DFT results

Within ωB97M-V/SMD//B3LYP-D4 with no outer waters, [Fe(C₃H₄N₂)(OH)(H₂O)₄]+ in aqueous media (octahedral, quintet, ligand bound by 1 ring N, protonated at ring N; ligand, in any protonation state: pyrazole) is found to have a Wiberg bond order from Fe to the ligand's ring N of 0.18, a Wiberg bond order from Fe to hydroxide of 0.34 and a Wiberg bond order from Fe to water of 0.13.